Compound; Symmetry; Functional; Volume [Å³ per atom]
Al3B5N8; #25; rev-vdW-DF2; 10.3